Within ωB97M-V/SMD//B3LYP-D4 with no outer waters, the reaction [Ru(H2O)6]³⁺ + C7H5N2⁻ ⇌ [Ru(C7H6N2)(OH)(H2O)4]²⁺ + H2O in aqueous solution (ligand, in any protonation state: benzimidazole) (remark: this method missed its lab check; the method's mean absolute error on like measurements is 8.1 log units) is found to have a log10 of the binding constant at 25 °C of 31.9 and a standard Gibbs energy of reaction at 25 °C of -182.3 kJ/mol. Within harmonic transition-state theory on RPBE//rev-vdW-DF2, the dissociation of Mo(HI)(NH)* into Mo(NH)* and HI* on Mo/N-terminated β-Mo2N(001) (remark: the program warned about an electronic state) is found to have a log10 of the backward rate constant in s⁻¹ (300 °C, per site at unit coverages) of 11.7. Within r2SCAN + T-matrix and Boltzmann transport, a carbon substitutional (CSi) in Si (charge state 0, 1×10²⁰ defects per cm³) (remark: this method missed its lab check) is found to have a lattice thermal conductivity at 200 K of 200 W/(m K), a lattice thermal conductivity at 400 K of 87.7 W/(m K) and a lattice thermal conductivity at 600 K of 57.1 W/(m K). Within DFT (r2SCAN), As substituting for Si at the coincidence interface of C54 TiSi2(001) with Ti-terminated TiN(111) (one solute atom per 1.38 nm², matched at 7:19 surface cells, rotated by 4.2°, TiN strained by -3.1% and -3.6%, with a the shortest axis and c the longest) (remark: not checked against measurements; an idealized interface, with no sites tried inside the TiN; may not be fully relaxed; the host has moments that may be an artifact; the interface was relaxed in a higher electronic state; the conductor would break within itself first) is found to have a free-surface segregation energy from a substitutional site in bulk TiSi2 (negative if bound) (solute on the TiSi2 fracture surface) of -0.85 eV. wurtzite AlN with Mg on 25% of the cation sites and Zr on 25% of the cation sites, with the dopants filling whole columns along c (stress-free, Al24Mg12Zr12N48 cell) was studied in DFT (PBEsol), where its static permittivity perpendicular to c (at fixed strain) equals 10.34 and its static permittivity along c (at fixed strain) equals 18.43. Within r2SCAN+rVV10, the reaction O-H* + Ru(EtCp)2 → O-Ru(EtCp)* + EtCpH (Ru(EtCp)2 = bis(ethylcyclopentadienyl)ruthenium) at a full inhibitor layer of (dimethylamino)trimethylsilane (bound by SiMe3(NMe2) + H* → SiC3H9* + C2H7N; 2.5 per nm²) on Ru(0001) surface covered by disordered RuO2 with 3.8 OH/nm² (Ru native-oxide model) (1.57 nm² surface unit cell) (remark: not checked against measurements; a surface atom is drawn up, over an unknown barrier; one patch of a glass that a learned potential made) is found to have a reaction energy (from the separated reactants to the adsorbed products) of 1.89 eV and a reaction energy (from the separated reactants to the separated products) of 2.16 eV. Within ωB97X-D3(BJ), the transition state of the gas-phase ligand exchange Co(CH2CHCH2)(CO)3 + SiH2Cl2 → CoCl(CO)3 + SiH2ClCH2CHCH2 (triplet path) is found to have a Co-C distance (breaking bond) of 2.16 Å, a Co-C Mayer bond order (breaking bond) of 0.72, a Si-Cl distance (breaking bond) of 2.09 Å, a Si-Cl Mayer bond order (breaking bond) of 1.01, a Co-Cl distance (forming bond) of 2.82 Å and a Co-Cl Mayer bond order (forming bond) of 0.18. A Ga atom (bonded to 4 O; 2.62 Å from the defect) at interstitial H (charge +1; as a hydroxyl; nearest metals Zn at 2.5 Å, In at 2.6 Å, Ga at 2.6 Å, In at 3.3 Å and Ga at 3.4 Å) in amorphous In-Ga-Zn oxide (In:Ga:Zn = 4:2:3) was studied in DFT (r2SCAN) (remark: not checked against measurements; a learned potential made the glass; includes a lasting rearrangement of the glass; without the cell's charged background, about 0.2 eV higher per unit of positive charge; with the core hole its sign may differ), where its initial-state Ga 1s binding-energy shift (relative to its element's mean in the defect-free film) equals 0.00 eV and its initial-state Ga 1s binding-energy shift (relative to the same atom without the defect) equals -0.10 eV. Diffusion of interstitial nitrogen in W (Im-3m) (highest saddle point along the three-dimensional migration path, N with 4 W in its first coordination shell) was studied in DFT (r2SCAN), where its vibrational energy ħω of N in the fixed host (lower of two modes across the path) equals 87 meV and its vibrational energy ħω of N in the fixed host (higher of two modes across the path) equals 87 meV. Within LDA on r2SCAN+rVV10 geometries, a free-standing (101) film of 6 cation layers cut from tetragonal (P42/nmc) HfO2 (indexed on a 3.6 × 3.6 × 5.2 Å cell, 1×2 cell, bare, doped with 2 Y for Hf and 1 O vacancy per 89 Å² cell, dopants in the second cation layer) (remark: the same calculation in r2SCAN+rVV10 missed its lab check; the doped film is only metastable; the doped film is only metastable with the dopants in the middle) is found to have a segregation energy from the film's middle (negative if favorable) of -0.576 eV per Y. the gas-phase dissociative ionization e⁻ + SnMe2Et → SnMe2⁺ + C2H5 + 2 e⁻ was studied in ωB97M-V//ωB97X-D3(BJ) (remark: not checked against measurements), where its thermochemical threshold energy at 0 K equals 9.13 eV. SiH2I2* → SiH2I* + I* on Si-precovered Ni/Si-terminated NiSi(111) (2.6 Si/nm²) (1.16 nm² surface supercell) was studied in rev-vdW-DF2 (remark: not checked against measurements), where its reaction energy (each species adsorbed separately) equals -0.91 eV. dissociative electron attachment to gas-phase IrCl2Br2 yielding IrClBr2⁻ + Cl was studied in PBE0-D3(BJ)//ωB97X-D3(BJ) (remark: not checked against measurements; a ground state's spin is unsure), where its thermochemical threshold energy at 0 K equals -0.96 eV. the reaction Al(N(CH3)2)Cl2* → AlCl2* + N(CH3)2* on Al/Ni-terminated NiAl(110) was studied in harmonic transition-state theory on optB88-vdW//rev-vdW-DF2 (remark: the same calculation in rev-vdW-DF2 missed its lab check on barriers), where its log10 of the forward rate constant in s⁻¹ (200 °C) equals 3.9, its log10 of the forward rate constant in s⁻¹ (300 °C) equals 5.7, its log10 of the forward rate constant in s⁻¹ (400 °C) equals 6.9, its log10 of the backward rate constant in s⁻¹ (300 °C, per site at unit coverages) equals 11.9 and its log10 of the reaction probability per collision from the gas (300 °C) equals 0.0. Within transition-state theory on rev-vdW-DF2//r2SCAN+rVV10, the reaction SiH2* → SiH* + H* (decomposition of an adsorbed fragment; the group's H moves to a surface Si atom that is bonded to its site) bridging neighbouring atoms of two dimers in one row (Si and Ge) on (001)-(2×1) surface of Si, clean away from the reaction site (surface cell area 2.36 nm²) (remark: r2SCAN+rVV10 missed its lab check on barriers; a state with two lone dangling bonds may have a lower, spin-polarized form) is found to have a log10 of the rate constant of crossing the barrier in s⁻¹ (400 °C) of 8.4, a log10 of the rate constant of crossing the barrier in s⁻¹ (600 °C) of 9.5, a log10 of the rate constant of crossing the barrier in s⁻¹ (800 °C) of 10.2 and a log10 of the rate constant of crossing the barrier in s⁻¹ (1000 °C) of 10.7. Within r2SCAN+rVV10, the reaction [C4H9S]* + MoO2Cl2 → Cl* + [C4H9S]MoO2Cl at a full inhibitor layer of butanethiol (bound by BuSH → C4H9S* + ½ H2; 6.1 per nm²) on bare Cu(111) surface (1.48 nm² surface unit cell) (remark: not checked against measurements; a lower path may exist; from a constrained structure, not a true saddle) is found to have a transition-state energy (relative to the separated reactants) of 1.34 eV and an activation barrier (from the adsorbed state) of 1.89 eV.